Calculated properties

[LAK on r2SCAN geometries] InGaZnO4 in a low-density amorphous state at 5.53 g/cm³, O atom (bonded to 3 In and 1 Zn; 2.96 Å from the defect) at an O vacancy holding one H (charge +1; as H on metal; the missing O was bonded to 3 In and 1 Ga; nearest metals Ga at 1.9 Å, In at 2.3 Å, In at 2.4 Å, In at 2.5 Å and In at 3.0 Å) (remark: such values missed their lab check; a learned potential made the glass; the sign means little, as η is near 1): ¹⁷O quadrupole coupling C_Q (eQV_zz/h) = -1.67 MHz